Formula; Symmetry; Functional; Remark; Theoretical excess of the least direct gap over the band gap by DD-RSH-CAM [eV]
tetragonal WCa2TeO8; I-4; DD-RSH-CAM with spin-orbit coupling; -; 0.06
monoclinic MgYCaLiS4; P2/m; DD-RSH-CAM with spin-orbit coupling; -; 0.00
trigonal In2SeS; P3m1; DD-RSH-CAM with spin-orbit coupling; -; 1.07
tetragonal Ba4O7; I4/mmm; DD-RSH-CAM with spin-orbit coupling; -; 0.00
monoclinic Hg2SO4; P2/c; DD-RSH-CAM with spin-orbit coupling; -; 0.85
orthorhombic SeO2; Pbcm; DD-RSH-CAM with spin-orbit coupling; -; 0.49
hexagonal Al2GaN3; P61; DD-RSH-CAM with spin-orbit coupling; -; 0.00
tetragonal SrC2; I4/mmm; DD-RSH-CAM with spin-orbit coupling; -; 0.62
ZnAu3O4; R-3m; DD-RSH-CAM with spin-orbit coupling; -; 0.73
tetragonal AlLiS2; I-42d; DD-RSH-CAM; -; 0.00
monoclinic DyLiO2; P21/c; DD-RSH-CAM; 4f levels left out; 0.00
cubic Al2BeO4; Fd-3m; DD-RSH-CAM; -; 0.00
rock-salt MgS; Fm-3m; DD-RSH-CAM; -; 1.04
ZnBe3Te4; P3m1; DD-RSH-CAM with spin-orbit coupling; -; 0.44
X2-Sc2SiO5; C2/c; DD-RSH-CAM; -; 0.04
orthorhombic Ti2LaNaO6; Pmn21; DD-RSH-CAM with spin-orbit coupling; -; 0.06
HgAlSiO4(OH); Pnma; DD-RSH-CAM with spin-orbit coupling; -; 0.06
orthorhombic BiCa3I3; Pmmm; DD-RSH-CAM with spin-orbit coupling; -; 0.03
hexagonal AlSc2Cu3O6; P63/mcm; DD-RSH-CAM with spin-orbit coupling; -; 0.00
orthorhombic CuSr2LiAs2; Pmmn; DD-RSH-CAM with spin-orbit coupling; -; 0.00
tetragonal Ca2Sr2Ba2CsH5S4; I4/mmm; DD-RSH-CAM with spin-orbit coupling; -; 0.18
tetragonal Al2Li3SbTe2Br2; I-4m2; DD-RSH-CAM with spin-orbit coupling; -; 0.00
trigonal Zn5HgO6; P31m; DD-RSH-CAM with spin-orbit coupling; -; 0.00
trigonal CuLaTeSe; P3m1; DD-RSH-CAM with spin-orbit coupling; -; 0.75
trigonal Cd3I5; P3m1; DD-RSH-CAM with spin-orbit coupling; -; 0.28
rhombohedral Bi6O8Te; R-3; DD-RSH-CAM with spin-orbit coupling; -; 0.08
monoclinic GaCuLi4Se4; P21/m; DD-RSH-CAM with spin-orbit coupling; -; 0.00
trigonal Na6SeS5; P31m; DD-RSH-CAM with spin-orbit coupling; -; 1.01
orthorhombic Bi2Si2O7; Aea2; DD-RSH-CAM with spin-orbit coupling; -; 0.04
hexagonal B6O3N4; P63/m; DD-RSH-CAM; -; 0.00
chalcopyrite AlAgS2; I-42d; DD-RSH-CAM with spin-orbit coupling; -; 0.00
Cs2Zn3S4; Ibam; DD-RSH-CAM with spin-orbit coupling; -; 0.00